DFT-PBEsol run on Al2In2SeS3 [#8], Cm order with 40% unlike pairs finished: atomic volume = 25.7 Å³/atom